Calculated properties

At the DD-PBE0 on HSE06 geometries level, Ca on Ga's site next to Fe on Ga's site in wurtzite GaN [P63mc] (charge -1, spin 5/2, about Cs symmetry, nucleus: Ga with 4 N at 1.94 to 1.95 Å, 3.15 Å from the atom with the most spin, mean of 2 alike) (remark: the isotropic part lacks core polarization) shows a ⁶⁹Ga isotropic hyperfine coupling of 7.00 MHz and a b(⁶⁹Ga) (axial hf term, A∥ = a + 2b) of 0.90 MHz. At the PBEsol on HSE06 geometries level, a S dopant on an O site in monoclinic Ga$_{2}$O$_{3}$ (charge +3, spin 1/2, on the O site with 3 Ga at a mean 1.91 Å, about C1 symmetry, nucleus: Ga with 5 O at 1.89 to 2.03 Å and 1 S at 2.51 Å, 2.51 Å from the atom with the most spin) (remark: this charge is never the stable one; the isotropic part lacks core polarization) shows a ⁶⁹Ga isotropic hyperfine coupling of -21.1 MHz and a b(⁶⁹Ga) (axial hf term, A∥ = a + 2b) of 4.00 MHz. At the HSE06 level, an O dopant on a P site next to the Ga vacancy in zincblende GaP (charge -1, spin 1/2, about C1 symmetry, nucleus: Ga with 4 P at 2.34 to 2.38 Å, 2.34 Å from the atom with the most spin) (remark: the isotropic part lacks core polarization) shows a ⁶⁹Ga isotropic hyperfine coupling of -41.4 MHz and a b(⁶⁹Ga) (axial hf term, A∥ = a + 2b) of 1.38 MHz. At the r2SCAN on HSE06 geometries level, an Al dopant on a Ti site next to a Ga dopant on a Ti site in rutile TiO$_{2}$ [P4$_{2}$/mnm, tetragonal] (charge -1, spin 1/2, about C1 symmetry, nucleus: Ga with 6 O at 1.94 to 2.06 Å, part of the defect, 2.06 Å from the atom with the most spin) (remark: this charge is never the stable one; the isotropic part lacks core polarization; in a test radical the isotropic part was over 25% off the all-electron value) shows a ⁶⁹Ga isotropic hyperfine coupling of -54.5 MHz and a b(⁶⁹Ga) (axial hf term, A∥ = a + 2b) of -0.99 MHz. At the HSE06 level, a Si dopant on an As site next to a Si dopant on an As site in zincblende GaAs [F-43m, cubic] (charge -1, spin 1/2, about C2v symmetry, nucleus: Ga with 1 Si at 2.41 Å and 3 As at 2.46 to 2.49 Å, 2.41 Å from the atom with the most spin, mean of 2 alike) (remark: probably depends on the cell's size; the isotropic part lacks core polarization) shows a ⁶⁹Ga isotropic hyperfine coupling of 53.4 MHz and a b(⁶⁹Ga) (axial hf term, A∥ = a + 2b) of 15.8 MHz. At the r2SCAN on HSE06 geometries level, a Ga dopant on a Si site next to a Mg dopant on a Si site in α-quartz SiO$_{2}$ [P3$_{2}$21, trigonal] (charge 0, spin 1/2, about C1 symmetry, nucleus: Ga with 4 O at 1.74 to 2.21 Å, part of the defect, 3.55 Å from the atom with the most spin) (remark: the isotropic part lacks core polarization; in a test radical the isotropic part was over 25% off the all-electron value) shows a ⁶⁹Ga isotropic hyperfine coupling of -0.69 MHz and a b(⁶⁹Ga) (axial hf term, A∥ = a + 2b) of 0.33 MHz.